Simulation summary

The 12 O atoms (those within 4 Å of the defect) at an O vacancy (charge +2; the missing O was bonded to 2 Ga and 1 Zn; nearest metals Ga at 1.9 Å, Zn at 1.9 Å, Ga at 2.0 Å, Zn at 3.2 Å and Zn at 3.3 Å) in InGaZnO4 quenched into the amorphous state at 3 K ps⁻¹ was studied in DFT (r2SCAN) (remark: not checked against measurements; a learned potential made the glass; without the cell's charged background, about 0.2 eV higher per unit of positive charge), where its average O 1s XPS binding-energy shift (initial-state approximation, referenced to the same atoms without the defect) equals -0.04 eV.